Computed values

ZnEt2 adsorbed on fluorinated anatase TiO2(101), with 5.2 terminal F and 5.2 bridging F per nm², coverage 0.86 per nm², intact by RPBE-D3//r2SCAN+rVV10 (remark: not checked against measurements; its spin isn't that in which it was relaxed; the gap nearly closes, so it's sensitive to the cell and method) -> adsorption energy (negative if bound) -0.64 eV